When a sheet of GaTe is calculated with HSE06@PBE, the ionisation energy is 5.27 eV.

When a freestanding sheet of ordered GeS0.5Se0.5 (+1.2% in-plane biaxial strain) is calculated with PBE, the ionisation energy is 4.84 eV.

We ran PBEsol on a sheet of BiSbSe2Te (+4% uniaxial strain along a shortest lattice vector, other dimensions held) and found that its ionisation energy is 5.69 eV.

We ran PBEsol on a freestanding sheet of Sb2Te3 (antimony telluride) (uniaxially strained by -1.6% along a shortest lattice vector) and found that its ionisation energy is 4.90 eV.

We ran HSE06@PBE on a freestanding sheet of SnSe2 (tin diselenide) and found that its ionisation energy is 6.50 eV.

We ran HSE06@PBE on a sheet of BiAsSe2Te (remark: doubtful) and found that its ionisation energy is 6.12 eV.

When a freestanding sheet of WSeTe (+1.2% in-plane biaxial strain) is calculated with HSE06@PBE, the ionisation energy is 4.97 eV.

When a sheet of SnGeSe2 (+3% biaxial strain in its plane) is calculated with LDA, the ionisation energy is 5.13 eV.

We ran PBEsol on a freestanding sheet of BP (boron phosphide) and found that its ionisation energy is 5.17 eV.

When a freestanding sheet of WSSe is calculated with revPBE (remark: doubtful), the ionisation energy is 4.97 eV.

When a sheet of InAlO3 (on the lattice of GaAlO3) is calculated with PBEsol (remark: doubtful), the ionisation energy is 8.49 eV.

We ran PBE on a freestanding sheet of ScTeCl (+3.6% in-plane uniaxial strain perpendicular to the shortest lattice vector) and found that its ionisation energy is 6.89 eV.

We ran PBE+U on a freestanding sheet of TiNI (titanium nitride iodide) and found that its ionisation energy is 5.23 eV.

We ran PBE on a freestanding sheet of BSb (boron antimonide) (+1.2% in-plane biaxial strain) and found that its ionisation energy is 4.57 eV.

When a freestanding sheet of HfSSe (+2.4% in-plane biaxial strain) is calculated with PBE (remark: doubtful), the ionisation energy is 6.08 eV.

When a freestanding sheet of tin platinum sulfide (SnPtS4) (+2% in-plane biaxial strain) is calculated with rSCAN, the ionisation energy is 6.64 eV.